Compound, Symmetry, Theory, Volume [Å^3/atom]
GeSb2S4, I-4m2, GGA-PBEsol, 22.3